Computed values

Compound	Theory	Result
10^19 cm⁻³ Si in AlGaN with 30% Al, grown at 750 °C and Δμ(N) = −1 eV	VASP (PBEsol, Makov-Payne)	base-10 logarithm of the conduction-band electron density in cm⁻³ 19.00; log10([V$_{cation}$]_total/cm⁻³), bound vacancies included 10.42; supersaturation of the n-type dopant -0.128 eV
AlGaN with 90% Al content doped with 10^18.7 cm⁻³ of silicon and grown at 1120 °C under Δμ(N) = −0.18 eV	our DFT code (r2SCAN, Freysoldt)	base-10 logarithm of the conduction-band electron density in cm⁻³ 16.15; supersaturation of the n-type dopant 0.253 eV